Calculated properties

Crystal	Case	Method	Remark	Vertical CTL from q = -2 to q = -1 with respect to the In₀.₅Ga₀.₅As VBM [eV]	Relaxation energy after the vertical transition from charge -2 to -1 [eV]	Mass-weighted atomic displacement on charge capture or emission, ΔQ (-1/-2) [amu^½ Å]
an In vacancy near the interface of Al2O3 on As-terminated In0.5Ga0.5As(001)	5.4 Å into the In0.5Ga0.5As from interface 2, the lower As-terminated (001) face of In0.5Ga0.5As against Al2O3, at a site bonded to 4 As	hybrid DFT (HSE06)	one site in one model; one charge is only metastable; this method missed its lab check; includes rebonding	0.10	0.98	12.2